Computed values

[r²SCAN with HSE06 band edges] ZrO2–Pt3Hf interface (remark: a learned potential made the glass; doubtful): Schottky barrier height for holes = 3.27 eV
[r²SCAN+rVV10 with HSE06 band edges] Fm-3m RbF(100) on I41/amd ScVO4(101): valence band offset ΔE_v (positive if lower in ScVO4) = -1.75 eV, conduction band offset ΔE_c (positive if lower in ScVO4) = 1.85 eV
[DFT (r2SCAN)] Ti2GaN (#194), (10-10) surface plane: WF = 3.88 eV
[r²SCAN+rVV10 with HSE06 band edges] film of cubic AlAs(110) on SiO2(100) (P41212): valence band offset ΔE_v (positive if lower in SiO2) = 2.65 eV, conduction band offset ΔE_c (positive if lower in SiO2) = -2.92 eV
[r²SCAN+rVV10] cubic Li2O(111)/trigonal MgAl2C2(0001) interface: work per unit area to separate the interface into two free surfaces = 1.77 J/m^2, closest atomic contact across the interface = 2.08 Å, interface dipole = -3.68 eV
[r²SCAN+rVV10 with HSE06 band edges] Ag(111)/Sr-terminated SrHfO3(101) interface: Schottky barrier height for electrons = 3.07 eV
[r²SCAN+rVV10] monolayer phosphorene on TiN(100): unrelaxed work of separation W_sep = 0.971 J/m^2, interfacial spacing = 2.89 Å, work function Φ of the contact = 2.85 eV, vacuum-level shift ΔE_vac upon sheet adsorption = 1.40 eV
[r²SCAN+rVV10 with HSE06 band edges] film of tetragonal HfO2(101) on trigonal La2O2S(0001): valence band offset ΔE_v (positive if lower in La2O2S) = -0.889 eV, conduction band offset ΔE_c (positive if lower in La2O2S) = 1.33 eV
[r²SCAN+rVV10] P4/mmm NbRu(101) on F-43m AlP(110) (remark: this method failed a lab check: work of separation): work per unit area to separate the interface into two free surfaces = 2.80 J/m^2
[DFT (r2SCAN)] Ca2MgMn2As2O2 (I4/mmm): mean atomic volume = 16.2 A^3/atom
[r²SCAN+rVV10] tetragonal LaOBr(001)/cubic Cu2O(110) interface: closest atomic contact across the interface = 2.37 Å, interface dipole = -1.04 eV
[r²SCAN+rVV10 with HSE06 band edges] film of cubic InP(111)A on rhombohedral Bi2Se3(0001), coincidence cell 2: valence band offset ΔE_v (positive if lower in Bi2Se3) = 0.881 eV, conduction band offset ΔE_c (positive if lower in Bi2Se3) = 2.04 eV
[r²SCAN+rVV10 with HSE06 band edges] film of cubic SrF2(111) on trigonal HfS2(0001): valence band offset ΔE_v (positive if lower in HfS2) = -2.25 eV, conduction band offset ΔE_c (positive if lower in HfS2) = 4.98 eV
[r²SCAN+rVV10] tetragonal CaWO4(001)/tetragonal Cu2ZnGeS4(001) interface: work per unit area to separate the interface into two free surfaces = 0.643 J/m^2, closest atomic contact across the interface = 2.21 Å, interface dipole = -0.428 eV
[DFT (r2SCAN)] BeZnGe2As4 (#82): incompressibility = 73 GPa
[a dielectric-dependent hybrid + spin-orbit coupling] β-Ga1.5Al0.5O3–β-Al1.5In0.25Ga0.25O3 heterointerface, coherently strained to (−201)-oriented β-Al1.5Ga0.5O3: conduction band offset ΔE_c (positive if lower in β-Ga1.5Al0.5O3) = 0.609 eV, theoretical energy gap of β-Ga1.5Al0.5O3 = 5.75 eV, theoretical energy gap of β-Al1.5In0.25Ga0.25O3 = 6.41 eV
[r²SCAN+rVV10 with HSE06 band edges] film of cubic PbTiO3(110) on rhombohedral LaAlO3(10-14), coincidence cell 2: valence band offset ΔE_v (positive if lower in LaAlO3) = 0.654 eV, conduction band offset ΔE_c (positive if lower in LaAlO3) = -1.88 eV
[r²SCAN+rVV10] cubic NbN(100)/hexagonal NbSe2(0001) interface: work per unit area to separate the interface into two free surfaces = 1.63 J/m^2, closest atomic contact across the interface = 2.73 Å, contact potential difference V_CPD = -2.60 eV
[DFT (r2SCAN)] Sr3Ta4O12 (#204): formation enthalpy = -3.23 eV per atom
[r²SCAN+rVV10] P21/m Ta2Se3(10-1) on P63mc GaN(10-10) (remark: this method failed a lab check: work of separation): work per unit area to separate the interface into two free surfaces = 0.567 J/m^2
[r²SCAN+rVV10 with HSE06 band edges] hexagonal Ti2AlN(0001)/hexagonal AlN(0001)A, coincidence cell 3 (remark: this method failed a lab check: a barrier's change between two metals on one substrate): Schottky barrier height for electrons = 2.58 eV, Schottky barrier height for holes = 3.06 eV
[r²SCAN+rVV10] Nb(110)/CaTiO3(100) interface (remark: this method failed a lab check: a work of adhesion's change between two substrates): reversible work per unit area to separate the interface into two free surfaces = 2.17 J/m^2, interfacial work of adhesion (bounded above by 2γ of the metal) = 2.17 J/m^2, wetting angle = 97.2 deg
[r²SCAN+rVV10 with HSE06 band edges] film of tetragonal BaO2(001) on triclinic HfZrO4(001) [baddeleyite (001)]: valence band offset ΔE_v (positive if lower in HfZrO4) = 1.08 eV, conduction band offset ΔE_c (positive if lower in HfZrO4) = -0.432 eV
[r²SCAN+rVV10] cubic AlP(110)/cubic La2Hf2O7(110) interface: work per unit area to separate the interface into two free surfaces = 1.18 J/m^2, closest atomic contact across the interface = 1.78 Å, interface dipole = 1.69 eV